Y3Ir2Si4 in C2/m | r2SCAN | unscreened plasma energy of free electrons 2.83 eV | least unscreened plasma energy over polarisations 2.21 eV | lowest plasmon 17.25 eV | sunlight absorbed by an opaque piece 49 % | daylight through a 10 nm film 30 % | width of hyperbolic range 0.00 eV
tetragonal CuAg$_{2}$Zn$_{5}$ in No. 139 | r2SCAN | unscreened plasma energy of free electrons 8.73 eV | least unscreened plasma energy over polarisations 8.54 eV | lowest plasmon 10.87 eV | plasmonic quality −ε1/ε2 at 633 nm 0.89 | sunlight absorbed by an opaque piece 22 % | daylight through a 10 nm film 24 %
tetragonal Ta$_{2}$Nb$_{5}$Ga in No. 139 | r2SCAN | unscreened plasma energy of free electrons 4.40 eV | least unscreened plasma energy over polarisations 3.78 eV | lowest plasmon 20.71 eV | plasmonic quality −ε1/ε2 at 633 nm 0.51 | sunlight absorbed by an opaque piece 34 % | daylight through a 10 nm film 22 %
cubic MoMnFe$_{2}$ in No. 216 | r2SCAN | unscreened plasma energy of free electrons 4.66 eV | lowest plasmon 9.91 eV | sunlight absorbed by an opaque piece 38 % | daylight through a 10 nm film 15 % | mean interband ε2 from 800 to 2500 nm 44